DFT results

crystal & space group & case & method & remark & result \\
\hline
C$_2$CsN$_5$(001) surface & C2/c & 9.0 Å thick & SevenNet-0+D3(BJ) (machine-learned potential) & - & surface energy 0.1 J/m2 \\
Ag$_2$GaSr$_2$(100) surface & C2/c & 10.0 Å thick & r2SCAN & - & density of states within about 0.2 eV of the Fermi level 0.595 states/eV per atom \\
FeMoV$_2$ & P4/mmm & - & vdW-DF2 & - & density of states within about 0.4 eV of the Fermi level 0.935 states/eV per atom \\
Bi$_3$InSe$_6$(110) surface & Cmc2$_1$ & 8.9 Å thick & SCAN+rVV10 & - & electron affinity 4.4 eV \\
HfMg$_2$O$_4$ & I4$_1$/amd & neutral vacancy on the O sublattice, 28-atom supercell & N12-SX & - & calculated widest gap near the Fermi level 3.111 eV; calculated gap between filled and empty levels 2.795 eV \\
AsS$_5$Y$_6$ & C2/m & - & LDA & - & density of states within about 0.4 eV of the Fermi level 0.417 states/eV per atom \\
Cr$_2$V$_3$W$_3$ & Fmmm & - & MACE-MPA-0 (machine-learned potential) & - & formation energy 0.0 eV/atom \\
CPtSc$_3$ & Imma & neutral vacancy on the Sc sublattice (13-fold site), 30-atom host supercell, chemical potentials taken from the elemental phases & HSE06 & doubtful: it includes the strain energy of another functional's geometry & formation energy 3.9 eV \\
NbMo2 & Fd-3m & - & PET-OMat-S (machine-learned potential) & - & Poisson's ratio (Hill average) 0.422; longitudinal speed of sound in a polycrystal 5.287 km/s; transverse speed of sound in a polycrystal 1.943 km/s; elastic Debye temperature 254.0 K \\
AlGa$_5$Mn$_6$ & Cmmm & - & PET-OMat-S (machine-learned potential) & - & shear modulus (Hill average) 68.68 GPa; Young's modulus (Hill average) 167.7 GPa; Poisson's ratio (Hill average) 0.221; longitudinal speed of sound in a polycrystal 5.123 km/s; transverse speed of sound in a polycrystal 3.066 km/s; elastic Debye temperature 425.7 K \\
AuAsTe & C2/m & (001) surface, 6.6 Å film & r2SCAN+D3(BJ) & - & ionization energy 4.8 eV \\
CaMg$_3$(10-11) surface & P6$_3$/mmc & 15.7 Å thick & HISS & - & density of states within about 0.2 eV of the Fermi level 0.510 states/eV per atom \\